First-principles data

crystal, space group, system, theory, remark, a_iso(²⁷Al) [MHz], ²⁷Al dipolar hyperfine coupling b (A_∥ = a_iso + 2b) [MHz]
alpha-alumina, -, "Co_Al, charge -1, spin 3/2, about C3 symmetry, nucleus: Al with 6 O at 1.89 to 1.93 Å, 2.7 Å from the atom with the most spin", DFT-HSE06, the isotropic part lacks core polarization, -0.17, 0.94
α-gallium nitride, -, "Al_Ga-B_Ga, charge +1, spin 1/2, about Cs symmetry, nucleus: Al with 4 N at 1.88 to 1.89 Å, part of the defect, 1.89 Å from the atom with the most spin", PBEsol on HSE06 geometries, the isotropic part lacks core polarization, -21.4, 0.79
wurtzite aluminum nitride, P63mc, "B_Al-V_N, charge 0, spin 1/2, about Cs symmetry, nucleus: Al with 3 N at 1.90 to 1.92 Å, 3.34 Å from the atom with the most spin, mean of 2 alike", r²SCAN on HSE06 geometries, the isotropic part lacks core polarization, 3.17, 3.14
β-Ga2O3, C2/m, "Al on Ga's site next to Ca on Ga's site, charge 0, spin 1/2, on the Ga site with 6 O at a mean 2.00 Å and the Ga site with 6 O at a mean 2.00 Å, about C1 symmetry, nucleus: Al with 6 O at 1.88 to 1.96 Å, part of the defect, 1.96 Å from the atom with the most spin", r²SCAN on HSE06 geometries, the isotropic part lacks core polarization, -15.5, 0.87
carbon (C), Fd-3m, "Al_C-Be_C, charge 0, spin 1/2, about Cs symmetry, nucleus: Al with 6 C at 1.87 to 2.22 Å and 1 Be at 1.94 Å, part of the defect, 1.97 Å from the atom with the most spin", PBEsol on HSE06 geometries, the isotropic part lacks core polarization, -23.9, 10.2
monoclinic hafnium oxide, P21/c, "Al_Hf-Si_Hf, charge 0, spin 1/2, about C1 symmetry, nucleus: Al with 6 O at 1.86 to 2.01 Å, part of the defect, 4.95 Å from the atom with the most spin", DD-PBE0 on HSE06 geometries, "a lower, rearranged state exists; the isotropic part lacks core polarization", 0.12, 0.31
hexagonal La2O3, P-3m1, "Al on La's site next to a vacancy of O, charge +1, spin 1/2, on the O site with 6 La at a mean 2.73 Å, about Cs symmetry, nucleus: Al with 4 O at 1.80 to 1.81 Å, part of the defect, 6.01 Å from the atom with the most spin", PBEsol on HSE06 geometries, the isotropic part lacks core polarization, -0.64, 0.35
HZO (HfZrO4), Pc, "Al_Zr-Y_Hf, polar orthorhombic phase, Hf and Zr in alternate (001) planes, charge -1, spin 1/2, about C1 symmetry, nucleus: Al with 6 O at 1.92 to 2.01 Å, part of the defect, 1.92 Å from the atom with the most spin", DFT-HSE06, this charge is never the stable one; the isotropic part lacks core polarization, -26.4, 1.09